compound  case  functional  remark  ²H QCC (C_Q) [MHz]  asymmetry parameter η of the electric field gradient tensor
melt-quenched amorphous InGaZnO4 (quench rate 3 K/ps)  H atom (of a hydroxyl; nearest O at 0.997 and 1.70 Å; its O has Ga at 1.88 Å (which has 4 O), In at 2.18 Å (6 O)) at interstitial H (charge +1; as a hydroxyl; nearest metals Ga at 2.3 Å, In at 2.5 Å, In at 2.8 Å, In at 3.1 Å and Zn at 3.2 Å)  HSE06 on r2SCAN geometries  such values missed their lab check, which had only other elements; a learned potential made the glass  0.202  0.10